Simulation summary

LaNiGe3 in I4mm (element: Ni) was studied in DFT (r2SCAN), where its mean Ni 2p3/2 core-level shift due to screening equals -0.01 eV.